DFT results

| Compound | Symmetry | System | Theory | Remark | Result |
|---|---|---|---|---|---|
| orthorhombic Hg1 Li2 S2 Se2 Si1 | Ama2, No. 40 | - | PBE0 | - | calculated band gap 3.0 eV |
| MgAg2SnSe4 | I-42m | - | mBJ | - | effective mass of electrons 0.21 m_e |
| tetragonal Co1 Fe4 Pd3 | P4/mmm, No. 123 | - | hybrid DFT (HSE06) | doubtful: it relaxed to a cell whose proportions differ from the given one's by over 8% | calculated band gap 0.0 eV |
| AgCu3S2 | R-3m | on the lattice of NaCu3S2 | DFT (r2SCAN) | - | D(E) averaged from about 0.2 eV below to about 0.2 eV above EF 0.073 states/eV per atom |
| monoclinic In4 La1 Rh2 Y1 | C2/m, No. 12 | at 3 GPa | optPBE-vdW | - | D(E) averaged from about 0.4 eV below to about 0.4 eV above EF 0.532 states/eV per atom |
| orthorhombic Ti₃Sn | - | at 4 GPa | OFR2 | - | V/N 17 Å³ per atom |
| orthorhombic Bi1 Sb1 Sc8 Te6 | Fmm2, No. 42 | +2% uniaxial strain along [010], other dimensions held | hybrid DFT (HSE06) | - | calculated band gap 0.0 eV |
| monoclinic Cu1 S3 Sn1 Y1 | P2₁/m, No. 11 | - | DFT-PBEsol | - | heat of formation -1.1 eV/atom |